First-principles data

crystal, space group, system, theory, remark, result
trigonal barium zinc fluoride (Ba2ZnF6), P-3m1, "uniaxial ε_[0001] = +1.5%, ε⊥ = 0", HSE06+BSE, -, binding energy of the lowest direct exciton 1.704 eV; refractive index at 589 nm with excitons 1.652
tetragonal Ta2AsPO10, P-4m2, -, HSE06+BSE, -, binding energy of the lowest direct exciton 0.985 eV; energy of the lowest bright exciton 5.065 eV; refractive index at 589 nm with excitons 2.063
rhombohedral magnesium lanthanum vanadium oxide (MgLa2VO6), R-3, -, HSE06+BSE, doubtful, binding energy of the lowest direct exciton 1.792 eV; energy of the lowest bright exciton 2.533 eV
LuAsO4, I41/a, on the lattice of LuVO4, HSE06+BSE, doubtful, binding energy of the lowest direct exciton 0.636 eV; energy of the lowest bright exciton 5.150 eV; refractive index at 589 nm with excitons 1.970